{"compound": "CaAs2O6", "space_group": "No. 162", "method": "r2SCAN", "ε_elec from r2SCAN": 3.35}
{"compound": "ZnCd2TeO6", "space_group": "No. 14", "method": "r2SCAN", "ε_elec from r2SCAN": 4.47}
{"compound": "Ga3Cu3SiSe8", "space_group": "No. 81", "method": "r2SCAN", "ε_elec from r2SCAN": 8.33}
{"compound": "Zr2MgCaN4", "space_group": "No. 160", "method": "r2SCAN", "ε_elec from r2SCAN": 7.55}
{"compound": "CuTlS", "space_group": "No. 129", "method": "r2SCAN", "ε_elec from r2SCAN": 13.28}
{"compound": "CsSn(CO3)F", "space_group": "P-6m2", "method": "r2SCAN", "ε_elec from r2SCAN": 3.56}
{"compound": "alpha-lithium nitridoborate", "method": "r2SCAN", "ε_elec from r2SCAN": 3.64}
{"compound": "Sn2BO3Cl", "space_group": "No. 150", "method": "r2SCAN", "ε_elec from r2SCAN": 4.48}
{"compound": "ZnBrCl", "space_group": "No. 33", "method": "r2SCAN", "ε_elec from r2SCAN": 3.06}
{"compound": "Ba2OI2", "space_group": "No. 72", "method": "r2SCAN", "ε_elec from r2SCAN": 3.72}
{"compound": "titanium nitride fluoride", "space_group": "No. 14", "method": "r2SCAN", "ε_elec from r2SCAN": 8.21}
{"compound": "RhAlO3", "space_group": "No. 12", "method": "r2SCAN", "ε_elec from r2SCAN": 5.18}